Calculated properties

(001)-oriented o-HfO2 (Pca2_1) between two shorted LaNiO3(001) electrodes terminated by NiO2 planes (8 cation planes thick, cubic perovskite LaNiO3 strained to fit the film, abrupt single-domain model, polarization counted from cubic fluorite) was studied in r2SCAN+rVV10 (remark: not checked against measurements), where its bulk-averaged out-of-plane polar cation–anion offset Δz_bulk equals 0.29 Å.
the Al(111)/w-Al0.67Sc0.33N(0001)/Al(111) capacitor in short circuit (8 cation planes thick, ordered alloy with zigzag chains of the rarer cation, fcc Al strained to fit the film, abrupt single-domain model, with 1/3 O added for each outermost cation at its top interface, polarized toward the top interface) was studied in r2SCAN+rVV10 (remark: not checked against measurements), where its bulk-averaged out-of-plane polar cation–anion offset Δz_bulk equals 0.50 Å.
Within r2SCAN+rVV10, a shorted metal-ferroelectric-metal structure of Pca2_1 HfO2(001) with Ti-terminated TiN(111) as top and bottom electrodes (t_FE = 6 cation layers, B1-TiN strained to the FE lattice, abrupt monodomain model, P vs. cubic fluorite) (remark: not checked against measurements) is found to have a bulk-averaged out-of-plane polar cation–anion offset Δz_bulk of 0.29 Å.
a shorted capacitor of tetragonal (P4mm) BaTiO3 (001) between Al(001) electrodes (16 cation planes thick, ending in TiO2 below and BaO above, fcc Al strained to fit the film, abrupt single-domain model, polarized toward the top interface, polarity named as it started) was studied in r2SCAN+rVV10 (remark: not checked against measurements), where its bulk-averaged out-of-plane polar cation–anion offset Δz_bulk equals 0.14 Å.
a shorted metal-ferroelectric-metal structure of Pca2_1 Hf0.5Zr0.5O2(001) with N-terminated WN(0001) as top and bottom electrodes (t_FE = 8 cation layers, ordered alloy, WN (NiAs type) strained to match the FE, single domain, abrupt electrode/FE interfaces, P = 0 for cubic fluorite) was studied in r2SCAN+rVV10 (remark: not checked against measurements), where its bulk-averaged out-of-plane polar cation–anion offset Δz_bulk equals 0.29 Å.
a tetragonal P4mm PbTiO3(001) slab between two Rh-terminated RhAl(001) contacts held at the same potential (16 cation planes thick, ending in TiO2 below and PbO above, CsCl-type RhAl strained to fit the film, abrupt single-domain model, polarized away from the top interface) was studied in r2SCAN+rVV10 (remark: not checked against measurements), where its bulk-averaged out-of-plane polar cation–anion offset Δz_bulk equals 0.41 Å.
Within r2SCAN+rVV10, the Pt(111)/w-AlN(0001)/Pt(111) capacitor in short circuit (16-cation-layer film, fcc Pt electrodes strained to the film's lattice, monodomain, sharp interfaces) (remark: not checked against measurements) is found to have a bulk-averaged out-of-plane polar cation–anion offset Δz_bulk of 0.59 Å.
a polar tetragonal (P4mm) PbTiO3(001) slab between the (001) faces of two short-circuited vanadium electrodes (16 cation planes thick, ending in TiO2 below and PbO above, bcc V strained to fit the film, abrupt single-domain model, polarized toward the top interface) was studied in r2SCAN+rVV10 (remark: not checked against measurements), where its bulk-averaged out-of-plane polar cation–anion offset Δz_bulk equals 0.41 Å.
Within r2SCAN+rVV10, a short-circuited Ru(0001)/wurtzite AlN(0001)/Ru(0001) capacitor (6 cation planes thick, hcp Ru strained to fit the film, abrupt single-domain model) (remark: not checked against measurements) is found to have a bulk-averaged out-of-plane polar cation–anion offset Δz_bulk of 0.59 Å.
Within r2SCAN+rVV10, a shorted capacitor of wurtzite AlN (0001) between Al-ended NiAl(001) electrodes (8 cation planes thick, CsCl-type NiAl strained to fit the film, abrupt single-domain model) (remark: not checked against measurements) is found to have a bulk-averaged out-of-plane polar cation–anion offset Δz_bulk of 0.59 Å.
the short-circuited Cu/o-ZrO2/Cu heterostructure (polar Pca2_1 phase, all layers (111)-oriented) (6 cation layers thick, fcc Cu strained to match the film, abrupt interfaces, single domain, polarization referenced to cubic fluorite) was studied in r2SCAN+rVV10 (remark: not checked against measurements), where its bulk-averaged out-of-plane polar cation–anion offset Δz_bulk equals 0.17 Å.